{"compound": "amorphous TaIrSi alloy (atomic ratio Ta:Ir:Si = 65:21:14)", "method": "r2SCAN meta-GGA", "remark": "a learned potential made the glass; not converged", "thermopower S at T = 300 K [μV K⁻¹]": 1.8}
{"compound": "amorphous Zr3Ni alloy", "method": "r2SCAN meta-GGA", "remark": "a learned potential made the glass; not converged", "thermopower S at T = 300 K [μV K⁻¹]": 0.4}